r²SCAN gives TiPdNiAu(100) surface (space group I-4m2) (9.6-Å-thick slab) a N(E) within ~0.2 eV of E_F of 0.748 states/eV per atom. HSE06 predicts that La2FeGe4(010) surface (space group Amm2) (8.7-Å-thick slab) has a N(E) within ~0.2 eV of E_F of 0.310 states/eV per atom, a spin polarization around the Fermi energy of 7.32 % and a largest on-site spin moment of 2.599 μB.